{"compound": "Ni₂Cu₇ intermetallic", "space_group": "P3̄1m", "method": "r²SCAN+rVV10", "average volume per atom [Å³ per atom]": 11.0}
{"compound": "Hg₃MgSe₃Te", "space_group": "P3m1", "system": "(112̄0) biaxial strain, ε = +3%", "method": "DFT-PBEsol", "average volume per atom [Å³ per atom]": 30.5}
{"compound": "scandium titanium bismuth antimonide Sc₂Ti₂BiSb", "space_group": "I4mm", "method": "r²SCAN-L", "average volume per atom [Å³ per atom]": 21.5}
{"compound": "Zr₆FeCd₅ intermetallic", "space_group": "Immm", "system": "under 6 GPa", "method": "DFT-r2SCAN", "average volume per atom [Å³ per atom]": 19.6}